Crystal & Symmetry & System & Functional & Remark & Result \\
\hline
Ca₆Te₅Se & C2/m & - & r2SCAN with spin–orbit coupling & - & Seebeck coefficient along the maximum-conductivity direction at zero doping and T = 900 K -243 uV/K; 900 K undoped thermopower along the axis of second-highest σ -249 uV/K; undoped Seebeck coefficient along the third-best conducting direction at 900 K -213 uV/K \\
Ti₂TlC MAX phase & - & valence-band holes & r2SCAN with spin–orbit coupling & The undoped crystal's own electrons and holes change the coefficient by 10 μV/K or more up to 10²¹ per cm³ at 300 K, up to 10²¹ at 600 K and up to 10²¹ at 900 K, and the second set's often at heavier doping and lower temperature too. Those values hang on the overlap, and on giving electrons and holes the same relaxation time. r2SCAN can close a real gap. HSE06 gives these bands no gap & (S²σ/τ)_max at room temperature 3.9 ×10¹⁰ W/(m K² s); (S²σ/τ)_max at T = 600 K 12 ×10¹⁰ W/(m K² s); (S²σ/τ)_max at T = 900 K 22 ×10¹⁰ W/(m K² s) \\
Sr3Ca3As4P2 & P-62m & - & r2SCAN+rVV10 & - & single-axis rms displacement u_rms (Sr, 0 K) 0.042 Å; single-axis rms displacement u_rms (Ca, 0 K) 0.052 Å; single-axis rms displacement u_rms (As, 0 K) 0.044 Å; single-axis rms displacement u_rms (P, 0 K) 0.053 Å \\
SrYCuTeS₂ & Cmcm & - & HSE06 with spin–orbit coupling & - & Seebeck coefficient S of the undoped material at 900 K 109 uV/K \\
In5As3Se3 & Pmm2 & - & r2SCAN+rVV10 & - & largest phonon frequency in the Brillouin zone 248 cm-1; maximum ωLO(Γ) 248 cm-1; mean vibrational frequency 140 cm-1; Debye temperature ΘD based on the mean phonon frequency ⟨ω⟩ 268 K; width of the widest forbidden frequency range between phonon bands 0 cm-1; ZPE 26.0 meV/atom \\
SbSe & Imm2 & - & HSE06 with spin–orbit coupling & - & 300 K intrinsic carrier concentration 4.2e+18 cm^-3; 600 K intrinsic carrier concentration 1.8e+19 cm^-3; 900 K intrinsic carrier concentration 4.1e+19 cm^-3 \\
MgNi2O4 & I41/amd & - & r2SCAN+U & - & single-axis rms displacement u_rms (Mg, 0 K) 0.049 Å; single-axis rms displacement u_rms (Ni, 0 K) 0.035 Å; single-axis rms displacement u_rms (O, 0 K) 0.052 Å \\
CsHoSiS₄ & P2₁2₁2₁ & at 300 K & r2SCAN+rVV10 & - & cubic anharmonic force as a percentage of the harmonic force at classical thermal displacements 17; percent 4-phonon contribution to τ⁻¹ of heat-carrying phonons 10; off-diagonal contribution to lattice thermal conductivity in percent 10 \\